First-principles data

When a magnesium–magnesium defect pair (Mg_In–Mg_In) in zinc-blende indium phosphide (F-43m) is calculated with DFT-HSE06 (remark: the host may rearrange around Mg_In–Mg_In(0)), the binding energy (positive if they attract) (Mg_In(-1) + Mg_In(-1) + 2 h⁺ → Mg_In–Mg_In(0)) is -0.10 eV.
We ran r²SCAN with HSE06 band edges on Cd vacancy in CdZn3Se4 (P-43m) (remark: further charges may be stable) and found that its emission width at 300 K (electron capture at charge -1) is 0.37 eV.
When GeInSe3 (10-12) (P-31m) (Se-terminated, with Se, InGe, Se and Se beneath) is calculated with r²SCAN+rVV10, the surface energy is 0.35 J/m².
When a hafnium–lanthanum defect pair (Hf_Al–La_Al) in alpha-aluminum oxide is calculated with DFT-HSE06 (remark: some electrons of Hf_Al–La_Al(-2) may be the host's own; the host may rearrange around Hf_Al–La_Al(-2); shallow levels aren't counted), the lowest stable charge is -2 e.
We ran r²SCAN with HSE06 band edges on F on O's site in HfGe2O6 (C2/c) (site 8f at 0.13 0.49 0.95, in the growth that favours it most) (remark: further charges may be stable) and found that its formation energy with Fermi level in mid gap is 0.27 eV.
We ran DFT-HSE06 on the (001) surface of Ba2GdNbO6 (I4/m) (ending in O over 2 Ba, from the bulk band edges) and found that its ionization energy is 4.82 eV.
When the oxygen self-interstitial (O_i) in O24Ti7Zr5 (Pc) is calculated with r²SCAN with HSE06 band edges, the zero phonon line (hole capture at charge -1) is 2.59 eV and the relaxation energy (hole capture at charge -1) is 1.95 eV.
We ran r²SCAN with HSE06 band edges on a lanthanum substitutional on yttrium (La_Y) in YAG (YAG) (Ia-3d) (in the growth regime where the defect forms most readily) (remark: further charges may be stable) and found that its formation energy with Fermi level at valence band top (charge 0) is 0.65 eV.